DFT results

## N on O's site near the interface of amorphous HfO2 on amorphous SiO2, 1.3 Å into the amorphous HfO2 from interface 1, at a site bonded to 3 Hf
HSE06 hybrid DFT results
remark: one site in one model
net spin moment (charge state -1): 0.00 μB
length of the N atom's shortest bond, to Hf (charge state -1): 2.008 Å
intrinsic atomic orbital (IAO) charge of the N atom (charge state -1): -0.90 e